DFT results

MACE-MPA-0 (machine-learned potential) predicts that CoNi3Cu4 (space group Cmm2) has a shear modulus (Hill average) of 68.50 GPa, a Young's modulus (Hill average) of 180.2 GPa, a Poisson's ratio (Hill average) of 0.316, a longitudinal speed of sound in a polycrystal of 5.349 km/s, a transverse speed of sound in a polycrystal of 2.777 km/s and an elastic Debye temperature of 410.8 K.

SevenNet-l3i5 (machine-learned potential) predicts that tetragonal Pd5MnLi4 (space group P4/mmm) (remark: not the ground state) has a shear modulus (Hill average) of 30.23 GPa, a Young's modulus (Hill average) of 81.15 GPa, an elastic constant C11 of 104.0 GPa, an elastic constant C12 of 78.81 GPa, an elastic constant C13 of 78.09 GPa and an elastic constant C33 of 95.13 GPa.

r²SCAN+rVV10 gives triclinic C24H10F24N10Co2 (space group P-1) a shear modulus (Hill average) of 5.57 GPa, a Young's modulus (Hill average) of 14.45 GPa and a Poisson's ratio (Hill average) of 0.298.

SevenNet-l3i5 (machine-learned potential) gives trigonal Bi4Mg5Sr (space group P-3m1) a shear modulus (Hill average) of 6.49 GPa, a Young's modulus (Hill average) of 18.34 GPa, an elastic constant C11 of 43.59 GPa, an elastic constant C12 of 34.05 GPa, an elastic constant C13 of 26.97 GPa and an elastic constant C33 of 50.68 GPa.

MACE-MPA-0 (machine-learned potential) predicts that tetragonal NiCo4RhPt2 (space group P4/mmm) has a shear modulus (Hill average) of 111.2 GPa, a Young's modulus (Hill average) of 285.7 GPa, an elastic constant C11 of 321.9 GPa, an elastic constant C12 of 170.9 GPa, an elastic constant C13 of 167.7 GPa and an elastic constant C33 of 331.5 GPa.

PET-MAD-S 1.6 (machine-learned potential) gives orthorhombic HgLi2GeS2Se2 (space group Fmm2) a shear modulus (Hill average) of 18.39 GPa, a Young's modulus (Hill average) of 47.64 GPa, a Poisson's ratio (Hill average) of 0.295, a longitudinal speed of sound in a polycrystal of 3.711 km/s, a transverse speed of sound in a polycrystal of 2.000 km/s and an elastic Debye temperature of 233.8 K.

EAM (force field) predicts that CoAl4Cu3 (space group P3m1) (remark: doubtful: it relaxed to a cell whose proportions differ from the given one's by over 8%) has a shear modulus (Hill average) of 26.84 GPa, a Young's modulus (Hill average) of 72.81 GPa, an elastic constant C11 of 129.4 GPa, an elastic constant C12 of 78.18 GPa, an elastic constant C13 of 56.19 GPa and an elastic constant C33 of 122.9 GPa.

SevenNet-0 (machine-learned potential) predicts that BiOF (space group R-3m) has a shear modulus (Hill average) of 26.00 GPa, a Young's modulus (Hill average) of 67.37 GPa, an elastic constant C11 of 121.2 GPa, an elastic constant C12 of 48.08 GPa, an elastic constant C13 of 32.32 GPa and an elastic constant C33 of 61.22 GPa.

r2SCAN predicts that Ta3Cr4 (space group I4/mmm) (on the lattice of Ta3Nb4) (remark: doubtful) has a shear modulus (Hill average) of 30.06 GPa, a Young's modulus (Hill average) of 55.09 GPa, an elastic constant C11 of 104.7 GPa, an elastic constant C12 of 8.49 GPa, an elastic constant C13 of -7.83 GPa and an elastic constant C33 of 13.61 GPa.

EAM (force field) predicts that TiTa2W5 (space group Pm) has a shear modulus (Hill average) of 112.1 GPa, a Young's modulus (Hill average) of 290.7 GPa, a Poisson's ratio (Hill average) of 0.296, a longitudinal speed of sound in a polycrystal of 4.819 km/s, a transverse speed of sound in a polycrystal of 2.593 km/s and an elastic Debye temperature of 338.2 K.

PET-OMat-S (machine-learned potential) gives rhombohedral Al2SbAs (space group R-3m) a shear modulus (Hill average) of 29.70 GPa, a Young's modulus (Hill average) of 74.99 GPa, an elastic constant C11 of 95.34 GPa, an elastic constant C12 of 32.58 GPa, an elastic constant C13 of 27.04 GPa and an elastic constant C33 of 109.7 GPa.

MACE-MPA-0+D3(BJ) (machine-learned potential) gives trigonal Pd2TiO6 (space group P-31m) a shear modulus (Hill average) of 85.71 GPa, a Young's modulus (Hill average) of 224.7 GPa, an elastic constant C11 of 330.4 GPa, an elastic constant C12 of 161.0 GPa, an elastic constant C13 of 155.8 GPa and an elastic constant C33 of 220.8 GPa.

PET-OMat-S (machine-learned potential) gives trigonal AgCo4Al3 (space group P3m1) a shear modulus (Hill average) of 49.62 GPa, a Young's modulus (Hill average) of 131.3 GPa, an elastic constant C11 of 188.5 GPa, an elastic constant C12 of 100.9 GPa, an elastic constant C13 of 74.44 GPa and an elastic constant C33 of 239.5 GPa.

MACE-MPA-0 (machine-learned potential) gives CrRu2Ir6 (space group C2/m) a shear modulus (Hill average) of 192.7 GPa, a Young's modulus (Hill average) of 492.8 GPa, a Poisson's ratio (Hill average) of 0.279, a longitudinal speed of sound in a polycrystal of 5.835 km/s, a transverse speed of sound in a polycrystal of 3.231 km/s and an elastic Debye temperature of 443.9 K.

SevenNet-l3i5 (machine-learned potential) predicts that trigonal ZnCuO2 (space group P3m1) has a shear modulus (Hill average) of 14.93 GPa, a Young's modulus (Hill average) of 42.84 GPa, an elastic constant C11 of 155.1 GPa, an elastic constant C12 of 132.5 GPa, an elastic constant C13 of 89.42 GPa and an elastic constant C33 of 108.2 GPa.

MACE-MPA-0 (machine-learned potential) gives tetragonal CuRuNb (space group I4mm) a shear modulus (Hill average) of 66.04 GPa, a Young's modulus (Hill average) of 176.0 GPa, an elastic constant C11 of 212.1 GPa, an elastic constant C12 of 173.4 GPa, an elastic constant C13 of 120.7 GPa and an elastic constant C33 of 331.8 GPa.